Computed values

CoFeB$_8$ (Pmn2$_1$) was studied in DFT-r2SCAN, where its ΔH$_f$ equals -0.06 eV/atom.
Within DFT-HSE06, Sr2Zn3O5 (Immm) is found to have a ΔH$_f$ of -1.94 eV/atom.
Within DFT-r2SCAN, Al$_2$SrTe$_2$SeS (R3m) is found to have a ΔH$_f$ of -1.21 eV/atom.
Within DFT-HSE06, Ni$_4$Bi$_7$AsO$_{24}$ (P2/c) is found to have a ΔH$_f$ of -0.91 eV/atom.
garnet-type Al$_2$Co$_3$Si$_3$O$_{12}$ was studied in r²SCAN+U, where its ΔH$_f$ equals -2.64 eV/atom.
Within DFT-r2SCAN, Al$_2$Mg$_2$Ba$_2$Li$_2$GeSiN$_8$ (C2) is found to have a ΔH$_f$ of -1.07 eV/atom.
CdCa$_2$F$_6$ (P$\bar{6}$2m) was studied in r²SCAN+rVV10, where its ΔH$_f$ equals -3.67 eV/atom.
Co3Ni2Al5 (R-3m) was studied in DFT-r2SCAN, where its ΔH$_f$ equals -0.60 eV/atom.
Zn$_{13}$La$_2$Ba$_2$ (R$\bar{3}$m) was studied in r²SCAN+rVV10, where its ΔH$_f$ equals -0.25 eV/atom.
KTa9Nb4Bi2 (P4/nmm) was studied in DFT-r2SCAN, where its ΔH$_f$ equals -0.04 eV/atom.
Within DFT-r2SCAN, Al$_3$CuLa$_4$O$_{12}$ (R$\bar{3}$) is found to have a ΔH$_f$ of -3.25 eV/atom.
PbHg$_2$Ti$_{10}$B$_{16}$ (P3m1) was studied in DFT-r2SCAN, where its ΔH$_f$ equals -0.92 eV/atom.
Within DFT-r2SCAN, Al$_2$MnMg (P4/nmm) is found to have a ΔH$_f$ of -0.13 eV/atom.
NaLiBe3O4 (C2/m) was studied in DFT-r2SCAN, where its ΔH$_f$ equals -2.47 eV/atom.
Ga$_3$Co$_{12}$Sc$_2$Y (P6/mmm) was studied in DFT-r2SCAN, where its ΔH$_f$ equals -0.21 eV/atom.
Within vdW-DF3-opt2, In3W2Se7 (P-6) is found to have a ΔH$_f$ of -0.49 eV/atom.
AlGeSe (R$\bar{3}$m) was studied in HSE06+D3, where its ΔH$_f$ equals -0.55 eV/atom.
Within DFT-r2SCAN, LaPS$_4$ (I4$_1$/acd) is found to have a ΔH$_f$ of -1.33 eV/atom.
Within DFT-r2SCAN, LuCsO$_2$ (I$\bar{4}$2d) is found to have a ΔH$_f$ of -2.85 eV/atom.
Within r²SCAN+rVV10, Ba3MgIr2 (Fd-3m) is found to have a ΔH$_f$ of -0.01 eV/atom.
Within DFT-r2SCAN, Pd3Te2 (R32) is found to have a ΔH$_f$ of -0.40 eV/atom.
Sn$_3$Mg$_7$BiLiO$_{16}$ (P1) was studied in DFT-r2SCAN, where its ΔH$_f$ equals -2.32 eV/atom.
Within r²SCAN+rVV10, ordered Cd$_{0.8}$Zn$_{0.2}$Te (R3m) is found to have a ΔH$_f$ of -0.51 eV/atom.
PuCaO$_4$ (R$\bar{3}$m) was studied in DFT-PBEsol, where its ΔH$_f$ equals -2.79 eV/atom.
PdAg2Te (Cmcm) was studied in DFT-r2SCAN, where its ΔH$_f$ equals -0.10 eV/atom.
Nb20Co3Pt6Al (Pm) was studied in DFT-r2SCAN, where its ΔH$_f$ equals -0.40 eV/atom.
Within DFT-r2SCAN, Cd$_3$Ba$_2$O$_5$ (Immm) is found to have a ΔH$_f$ of -1.84 eV/atom.
Cs3Cu2AlMo4O16 (I-42d) was studied in r²SCAN+U, where its ΔH$_f$ equals -2.04 eV/atom.
Within r²SCAN+rVV10, La$_2$Te$_2$O$_7$ (Fd$\bar{3}$m) is found to have a ΔH$_f$ of -2.28 eV/atom.
MgPtO$_4$H$_2$ (P6$_3$/m) was studied in DFT-r2SCAN, where its ΔH$_f$ equals -1.37 eV/atom.
Within DFT-PBEsol, MnNb$_{11}$Si$_{24}$ (C222) is found to have a ΔH$_f$ of -0.62 eV/atom.
Be$_2$ZnS$_3$ (Cmc2$_1$) was studied in DFT-r2SCAN, where its ΔH$_f$ equals -1.13 eV/atom.